Computed values

Compound & Symmetry & Case & Theory & Remark & Result \\
\hline
K$_{4}$SSe & P4/mmm, No. 123 & - & MS-B86bl & doubtful & orientationally averaged effective hole mass (harmonic average) 4.565 m0 \\
Ga$_{2}$In$_{4}$P$_{3}$As$_{3}$ & P3m1, No. 156 & at p = 1 GPa & DFT-PBEsol & doubtful: differences from other cells or methods may come from unequal k-meshes, smearings or other settings & lowest optical-branch frequency at the BZ center (negative for an imaginary mode) 30.16 cm⁻¹ \\
Ti$_{3}$SSe$_{5}$ & P3m1, No. 156 & - & rVV10 & - & volume per atom 22.0 A^3/atom \\
CaPd3Ge & P4mm & - & PET-OMat-S (machine-learned potential) & - & formation energy from the elements -0.67 eV atom⁻¹ \\